Computed values

hybrid DFT (HSE06) gives Ca2La4Sn2CN in I4/mmm, No. 139 (remark: doubtful: the cell and its end members may not have kept one structure) an excess enthalpy over a mechanical mixture of P4/mmm CaLa2SnN and P4/mmm CaLa2SnC of -11.77 meV/atom.